DFT results

a learned potential (on structures that it relaxed and DFT didn't) predicts that Zr2CS MAX phase (ion: S, by: vacancy, directions: 1) has a migration barrier for S by vacancies along the easiest path, by a learned potential of 2.92 eV.